With DFT-PBE, we obtain for monoclinic ordered Sc0.25Al0.25In0.5N (P2/c, No. 13) (2:2 superlattice) a density of 6.439 g/cm³, a mean distance to the nearest neighbour of 2.175 Å, a lattice constant a of 5.516 Å, a lattice constant b of 6.414 Å, a lattice constant c of 5.519 Å and a β of the conventional cell of 109.1 °.

With DFT-PBEsol, we obtain for trigonal H2Cd2O2BrCl (P3m1, No. 156) (3:3 superlattice) a density of 5.049 g/cm³, a mean distance to the nearest neighbour of 1.739 Å, a lattice constant a of 3.697 Å, a lattice constant c of 31.19 Å, a mean distance from Cl to its 6 nearest neighbours of 2.694 Å and a mean distance from Br to its 6 nearest neighbours of 2.786 Å.

Calculations on cubic strontium stannate with DFT-PBE yield a density of 6.123 g/cm³, a mean distance to the nearest neighbour of 2.220 Å, a lattice constant a of 4.101 Å and a mean distance from Sr to its 12 nearest neighbours of 2.900 Å. Experiment gives SrSnO3 (perovskite, Pnma) a density of 6.434 g/cm³ (from unit-cell volume).

Calculations on hexagonal W2ReMoSe8 (P-6m2, No. 187) (2:2 superlattice) with PBE+D3(BJ) yield a density of 9.036 g/cm³, a mean distance to the nearest neighbour of 2.529 Å, a lattice constant a of 3.273 Å, a lattice constant c of 50.79 Å, a mean distance from Mo to its 6 nearest neighbours of 2.525 Å and a mean distance from Re to its 6 nearest neighbours of 2.522 Å.

With DFT-PBEsol, we obtain for trigonal TaNbCN (P3m1, No. 156) (2:2 superlattice) a density of 11.65 g/cm³, a mean distance to the nearest neighbour of 2.177 Å, a lattice constant a of 3.013 Å, a lattice constant c of 10.87 Å, a mean distance from N to its 6 nearest neighbours of 2.224 Å and a mean distance from C to its 6 nearest neighbours of 2.192 Å.

With DFT-PBE, we obtain for orthorhombic Cd2SeSO8 (Amm2, No. 38) (1:1 superlattice) a density of 4.415 g/cm³, a mean distance to the nearest neighbour of 1.696 Å, a lattice constant a of 7.356 Å, a lattice constant b of 5.560 Å, a lattice constant c of 8.530 Å and a mean distance from S to its 4 nearest neighbours of 1.496 Å.

With DFT-r2SCAN, we obtain for tetragonal ordered MgSe0.5S0.5 (P4/nmm, No. 129) (4:4 superlattice) a density of 3.492 g/cm³, a mean distance to the nearest neighbour of 2.603 Å, a lattice constant a of 3.775 Å, a lattice constant c of 21.31 Å, a mean distance from Se to its 6 nearest neighbours of 2.700 Å and a mean distance from S to its 6 nearest neighbours of 2.636 Å.

With DFT-PBE, we obtain for Fe2CoPt3Rh2 (Pmm2) a density of 14.34 g/cm³, a mean distance to the nearest neighbour of 2.667 Å, a lattice constant a of 3.786 Å, a lattice constant b of 3.849 Å, a lattice constant c of 7.642 Å and a mean distance from Rh to its 12 nearest neighbours of 2.705 Å.

With DFT-PBEsol, we obtain for TiVCo4Sn2 (P4/mmm) (1 + 1 superlattice) a density of 8.930 g/cm³, a mean distance to the nearest neighbour of 2.580 Å, a lattice constant a of 4.213 Å, a lattice constant c of 5.993 Å, a mean distance from Ti to its 8 nearest neighbours of 2.594 Å and a mean distance from V to its 8 nearest neighbours of 2.575 Å.

With DFT-PBE, we obtain for orthorhombic HfTiN (Pmn2_1, No. 31) a density of 9.470 g/cm³, a mean distance to the nearest neighbour of 2.147 Å, a lattice constant a of 3.154 Å, a lattice constant b of 5.222 Å, a lattice constant c of 5.118 Å and a mean distance from Hf to its 3 nearest neighbours of 2.237 Å.

With DFT-PBE, we obtain for ZrTiN2 (P4/mmm) (1 + 1 superlattice) a density of 6.302 g/cm³, a mean distance to the nearest neighbour of 2.217 Å, a lattice constant a of 3.151 Å, a lattice constant c of 4.434 Å, a mean distance from Zr to its 6 nearest neighbours of 2.225 Å and a mean distance from Ti to its 6 nearest neighbours of 2.225 Å.

Calculations on monoclinic CoNiAgCuSn4 (P2/m, No. 10) (1:1 superlattice) with DFT-PBEsol yield a density of 8.664 g/cm³, a mean distance to the nearest neighbour of 2.557 Å, a lattice constant a of 5.163 Å, a lattice constant b of 4.035 Å, a lattice constant c of 7.028 Å and a β of the conventional cell of 90.31 °.